Simulation summary

r2SCAN on r2SCAN+rVV10 geometries run on α-cristobalite SiO2(101) slab with single (Q3) silanols at a coverage of 4.9 nm⁻², adsorbed product of the step O-H* + Ru(EtCp)(dmpd) → O-Ru(EtCp)* + Hdmpd (dmpd = 2,4-dimethylpentadienyl), surface concentration Γ = 0.61 nm⁻² (remark: the product may have lower forms) finished: ΔE_vac relative to the adsorbate-free surface = -0.47 eV